Formula	Space group	Case	Functional	Remark	Result
AuSrAs	P-6m2	-	r²SCAN	-	density of states within about 0.2 eV of the Fermi level 0.199 states/eV per atom; mean Fermi velocity 3.795 10⁵ m/s
K3VO4	I-42m	(100) surface, 11.1 Å film	HISS	-	electron affinity 1.11 eV
Sn2GeSi2	C2/m	-	r²SCAN	without LO-TO splitting	highest zone-center phonon 465 cm⁻¹
ZnAuZr2	P4/mmm	neutral zinc vacancy (VZn), 32-site supercell, all Δμ = 0 relative to the elemental phases	GGA-PBEsol	-	formation energy 2.07 eV
RbK2OsO4	I-4m2	(100) surface, 9.5 Å film	WC	doubtful: it includes the strain energy of another functional's geometry	surface energy 0.52 J/m²
CdMg3Te4	Pm-3m	-	PBEsol+SOC	-	volume 26.2 Å³ per atom
RhV3Ta2	P63/mmc	hafnium replacing tantalum (Hf_Ta), 1-in-12 replacement	r2SCAN+SOC	-	density of states within about 0.4 eV of the Fermi level 0.895 states/eV per atom
AlGa3InN5	Imm2	neutral aluminum vacancy (VAl), 50 atoms/cell	r²SCAN	-	mean outward shift of the defect site's first shell of neighbours 0.324 Å; largest shift of a host atom 0.337 Å
In4Pd4Mg5(101)	I4/m	9.9-Å-thick slab	HISS	doubtful: it includes the strain energy of another functional's geometry	surface energy 0.98 J/m²
AuRuNb(100)	Cmcm	4.6-Å-thick slab	GGA-PBEsol	-	surface energy 2.32 J/m²
Zn2MgSrF8(010)	Cmmm	10.6-Å-thick slab	HSE	-	calculated smallest direct gap 6.608 eV
Hf2ZrNi4Si4	C2/m	neutral Si vacancy (6-fold site), 33-atom cell, from the pure elements	GGA-PBEsol	doubtful: a label or description may not fit the structure that was computed	formation energy 3.72 eV